| Compound | Case | Theory | Remark | Isotropic ⁴⁷Ti hyperfine coupling a [MHz] |
|---|---|---|---|---|
| rutile (titanium dioxide) | Pt dopant on a Ti site, charge -1, spin 1/2, about D2h symmetry, nucleus: Ti with 6 O at 1.91 to 2.01 Å, 2.95 Å from the atom with the most spin, mean of 2 alike | r2SCAN on HSE06 geometries | hardly checked against measurements for such a metal; much of the isotropic part may be the PAW potential's error; the orbital term is left out, and may be large; in a test radical the isotropic part was over 25% off the all-electron value | 0.44 |